With r2SCAN with HSE06 band edges, we obtain for the interface between CuSe2 and AlN(000-1) (remark: this method failed its lab check) an electron Schottky barrier of 3.90 eV and a hole Schottky barrier of 1.71 eV.

With r2SCAN with HSE06 band edges, we obtain for the interface between Yb3Si5 and InGaP2(110) (remark: this method failed a lab check: a barrier's change between two contacts on one III–V crystal; this method failed a lab check: a barrier's change between two nitrides or other such compounds on Si or Ge) an electron Schottky barrier of 0.72 eV and a hole Schottky barrier of 1.02 eV.

Calculations on the interface between GdSi and Ge(110) with r2SCAN with HSE06 band edges (remark: 4f levels left out) yield an electron Schottky barrier of 0.50 eV and a hole Schottky barrier of 0.15 eV.

Calculations on PdH on Si(111) with r2SCAN with HSE06 band edges (remark: this method failed its lab check) yield an electron Schottky barrier of 0.61 eV and a hole Schottky barrier of 0.51 eV.